Calculated properties

r2SCAN on r2SCAN+rVV10 geometries gives a substrate-free HfO2 film 5 cation layers thick, cut parallel to the (001) plane of the monoclinic P21/c crystal (clean slab) (remark: not checked against measurements) a surface energy (mean of both faces) of 1.8 J/m², an energy relative to the bulk monoclinic (P21/c) phase of 579.6 meV per cation and a magnitude of the difference between its faces' vacuum levels of 0.01 eV.
one-shot HSE06 on r2SCAN+rVV10 orbitals and geometries predicts that a substrate-free Hf0.5Zr0.5O2 film 6 cation layers thick, cut parallel to the (100) plane of the monoclinic P21/c crystal (Hf planes alternating with Zr planes, HF coverage: 1 per 27 Å² cell on each face) (remark: not checked against measurements) has a surface energy (mean of both faces, relative to the crystal and free HF at 0 K) of 0.4 J/m², an energy relative to the bulk monoclinic (P21/c) phase and free HF at 0 K of 124.4 meV per cation and an energy change from the bare film (per HF taken up, negative if favorable) of -2.195 eV.
PBEsol on r2SCAN+rVV10 geometries gives a freestanding (111)-oriented cubic fluorite CeO2 (Fm-3m) film 5 cation layers thick (H2O coverage of 1 per 51 Å² on each side) (remark: the same calculation in r2SCAN+rVV10 missed its lab check) a surface energy (mean of both faces, relative to the crystal and free H2O at 0 K) of 0.6 J/m² and an energy change from the bare film (per H2O taken up, negative if favorable) of -0.614 eV.
r2SCAN on r2SCAN+rVV10 geometries predicts that a free-standing (001)-cut membrane of rutile-structured TiO2 (P42/mnm) comprising 16 cationic layers (clean slab) (remark: not checked against measurements) has a surface energy (mean of both faces) of 1.5 J/m² and a magnitude of the difference between its faces' vacuum levels of 0.01 eV.
LDA on r2SCAN+rVV10 geometries predicts that a free-standing (001) slab of antipolar orthorhombic (Pbca) ZrO2 with 6 cation layers (orientation referred to a 10.1 Å × 5.3 Å × 5.1 Å cell, in-plane strain εxx = εyy = +3%, uncovered faces) (remark: not checked against measurements) has a surface energy (mean of both faces, relative to the equally strained crystal) of 1.7 J/m², an energy relative to the bulk monoclinic (P21/c) phase without strain of 667.9 meV per cation, an energy of the equally strained crystal that it was cut from relative to the bulk monoclinic (P21/c) phase without strain of 161.1 meV per cation and a magnitude of the difference between its faces' vacuum levels of 0.00 eV.
r2SCAN+rVV10 predicts that a freestanding (110)-oriented film of rocksalt MgO (Fm-3m, 10 cation layers thick) (2 by 2 cell, each surface having taken up 5 H2O for every 50 Å²) (remark: this method missed its lab check) has a surface energy (mean of both faces, relative to the crystal and free H2O at 0 K) of -0.7 J/m² and an energy change from the bare film (per H2O taken up, negative if favorable) of -2.095 eV.
rev-vdW-DF2 gives the (110) surface of CuAl2 in I4/mcm (outer planes as cut: Al/Cu2/Al/Al2 at depths of 0.0/0.8/1.6/2.9 Å, axes: 6.0 × 6.0 × 4.9 Å) (remark: not checked against measurements) a surface energy (at mid-range chemical potentials) of 1.3 J/m², a surface energy (Al-poor limit) of 1.2 J/m² and a surface energy (Al-rich limit) of 1.3 J/m².